Within transition-state theory on r2SCAN+rVV10 (no better than guessing on published processes), the initial uptake of Mo(CO)6 with no inhibitor on bare CoSi2(111), ending in a Si-Co-Si trilayer versus amorphous SiO2 with 4.1 OH per nm² (precursor at 10 Pa) (remark: this method missed its lab check on sticking probabilities; first steps on ideal surfaces, not a film's selectivity; one patch of a glass that a learned potential made; the limits are for a further step that takes 1 s or no time; the slab has a lower form; this approach missed its lab check on selectivity; uptake on CoSi2(111) is rough) is found to have a lower-bound log₁₀ uptake-rate ratio, CoSi2(111)/SiO2, at 250 °C of 6.3, a lower-bound log₁₀ uptake-rate ratio, CoSi2(111)/SiO2, at 350 °C of 2.8, an upper end of the estimated range of log10 of the CoSi2(111)-to-SiO2 uptake rate ratio at 250 °C of 8.2 and an upper end of the estimated range of log10 of the CoSi2(111)-to-SiO2 uptake rate ratio at 350 °C of 6.4.